First-principles data

Q: What does r2SCAN give for the (111) surface of cubic Laves phase SrPd2 [Fd-3m] (another cut)?
A: The surface energy per unit area is 1.05 J m⁻².